Calculated properties

Calculations on ordered GeS0.5Te0.5 in R3m, rhombohedral (at 2 GPa) with rVV10 yield a lowest optical phonon at the zone centre (negative if imaginary) of 63.80 cm⁻¹. With r2SCAN+D3(BJ), we obtain for F1 Sc1 Se1 in C2/m, monoclinic (+2.25% biaxial strain in the (001) plane, other dimensions held) a lowest optical phonon at the zone centre (negative if imaginary) of 85.91 cm⁻¹. Calculations on Ca1 In1 La1 Sn1 in F-43m, cubic with GGA-PBEsol yield a lowest optical phonon at the zone centre (negative if imaginary) of 104.7 cm⁻¹, an electron-phonon coupling constant λ of 0.735 and an electrons' mean free path at 300 K of 3.252 nm. Calculations on Ga1 P1 Se4 in P-42c, tetragonal (at 1 GPa) with HSE06+D3 yield a lowest optical phonon at the zone centre (negative if imaginary) of 43.96 cm⁻¹. Calculations on Ag4 Ca1 Pd1 in F-43m, cubic (+1% biaxial strain in the (111) plane) with GGA-PBEsol yield a lowest optical phonon at the zone centre (negative if imaginary) of 34.45 cm⁻¹. With PBEsol+D3, we obtain for Cl2 F1 La1 in P6_3/mmc, hexagonal a lowest optical phonon at the zone centre (negative if imaginary) of 42.50 cm⁻¹. Calculations on LaAgMgAl4 in P4/mmm (on the lattice of LaAgMgIn4) with HSE12s yield a lowest optical phonon at the zone centre (negative if imaginary) of 41.79 cm⁻¹. With r2SCAN meta-GGA, we obtain for C4 Si3 Ti1 in R3m, rhombohedral a lowest optical phonon at the zone centre (negative if imaginary) of 118.1 cm⁻¹. With EAM (force field), we obtain for Au5 Cu3 in P4/mmm, tetragonal a lowest optical phonon at the zone centre (negative if imaginary) of 39.94 cm⁻¹. Calculations on Lu2 Ni2 Te1 in P-6m2, hexagonal with GGA-PBEsol yield a lowest optical phonon at the zone centre (negative if imaginary) of 67.51 cm⁻¹. With PET-MAD-S 1.6 (machine-learned potential), we obtain for ordered TiSi0.75Ge0.25 in C2/m, monoclinic a lowest optical phonon at the zone centre (negative if imaginary) of 88.18 cm⁻¹. Calculations on Heusler Co2MnGa (+1.6% uniaxial strain along [110], other dimensions held) with r2SCAN meta-GGA yield a lowest optical phonon at the zone centre (negative if imaginary) of 212.0 cm⁻¹. With GGA-PBEsol, we obtain for B19 MoIr in Pmma, orthorhombic (-1% uniaxial strain along [001]) a lowest optical phonon at the zone centre (negative if imaginary) of 107.7 cm⁻¹. With GGA-PBEsol, we obtain for beta-ZrMo2O8 (-2% uniaxial strain along [100]) a lowest optical phonon at the zone centre (negative if imaginary) of 67.44 cm⁻¹, a mean electronic relative permittivity of 4.905 and a long-wavelength refractive index (mean over directions) of 2.215. With PET-MAD-S 1.6 (machine-learned potential), we obtain for LiBeZrAu in F-43m a lowest optical phonon at the zone centre (negative if imaginary) of 178.0 cm⁻¹. Calculations on NbCu in Cmcm with GGA-PBEsol yield a lowest optical phonon at the zone centre (negative if imaginary) of 101.4 cm⁻¹, an electron-phonon coupling constant λ of 0.697 and an electrons' mean free path at 300 K of 3.523 nm. Calculations on cristobalite-type PNO in I2_12_12_1, orthorhombic (+0.8% uniaxial strain along [100]) with r2SCAN meta-GGA yield a lowest optical phonon at the zone centre (negative if imaginary) of 226.3 cm⁻¹, a mean electronic relative permittivity of 3.032 and a long-wavelength refractive index (mean over directions) of 1.741. With GGA-PBEsol, we obtain for B1 ZnO (+1.5% uniaxial strain along [001]) a lowest optical phonon at the zone centre (negative if imaginary) of 179.6 cm⁻¹. With PET-OMat-S (machine-learned potential), we obtain for Ag3 Hf1 K1 Se4 in P-43m, cubic a lowest optical phonon at the zone centre (negative if imaginary) of 36.11 cm⁻¹. With SG4, we obtain for ordered CsPbICl1.5Br0.5 in Amm2, orthorhombic (+5.4% shear strain between [100] and [001]) a lowest optical phonon at the zone centre (negative if imaginary) of 11.11 cm⁻¹. With GGA-PBEsol, we obtain for Fe4Ir in I4/m (+3% uniaxial strain along [110]) a lowest optical phonon at the zone centre (negative if imaginary) of 161.9 cm⁻¹. With r2SCAN meta-GGA, we obtain for P1 Pd1 Sc1 in F-43m, cubic a lowest optical phonon at the zone centre (negative if imaginary) of 218.1 cm⁻¹, a mean lattice thermal conductivity at 300 K of 12.47 W/(m K) and a mean lattice thermal conductivity at 300 K with a single isotope of each element of 13.35 W/(m K). Calculations on ZrSi2 in Cmcm (-1% biaxial strain in the (001) plane) with HSE06 hybrid DFT yield a lowest optical phonon at the zone centre (negative if imaginary) of 158.4 cm⁻¹. With GGA-PBEsol, we obtain for Al2 Cu1 Li1 S4 in I-4, tetragonal (on the lattice of LiCuAl2Se4) a lowest optical phonon at the zone centre (negative if imaginary) of 72.52 cm⁻¹, a mean electronic relative permittivity of 5.461, a long-wavelength refractive index (mean over directions) of 2.337 and a birefringence (extraordinary less ordinary index) of -0.016. With HSE06 hybrid DFT, we obtain for Y2Fe2CSi2 in C2/m a lowest optical phonon at the zone centre (negative if imaginary) of 157.3 cm⁻¹. Calculations on ordered Sn0.125Si0.875 in Cm, monoclinic with r2SCAN meta-GGA yield a lowest optical phonon at the zone centre (negative if imaginary) of 77.06 cm⁻¹. With GGA-PBEsol, we obtain for CaYAgSe3 in Cmcm a lowest optical phonon at the zone centre (negative if imaginary) of 41.50 cm⁻¹, a mean electronic relative permittivity of 8.347 and a long-wavelength refractive index (mean over directions) of 2.889. Calculations on ordered NaIn0.5Ga0.5Se2 in I-4, tetragonal (at 0.5 GPa) with PET-OMat-S (machine-learned potential) yield a lowest optical phonon at the zone centre (negative if imaginary) of 47.10 cm⁻¹. Calculations on SrAu2Al3 in P6/mmm with GGA-PBEsol yield a lowest optical phonon at the zone centre (negative if imaginary) of 82.20 cm⁻¹, a resistivity from phonons at 300 K (in the basal plane) of 15.17 μΩ cm, a resistivity from phonons at 300 K (along c) of 9.356 μΩ cm, an electron-phonon coupling constant λ of 0.440 and an electrons' mean free path at 300 K of 11.81 nm. With r2SCAN+D3(BJ), we obtain for Ga1 S1 in R-3m, rhombohedral (+1.5% shear strain between [11-20] and [0001]) a lowest optical phonon at the zone centre (negative if imaginary) of 75.57 cm⁻¹. Calculations on Cr2 N3 V4 in C2, monoclinic with GGA-PBEsol yield a lowest optical phonon at the zone centre (negative if imaginary) of 179.2 cm⁻¹. Calculations on Cd3Hg3Se5Te in P3m1 with PET-OMat-S (machine-learned potential) yield a lowest optical phonon at the zone centre (negative if imaginary) of 15.56 cm⁻¹.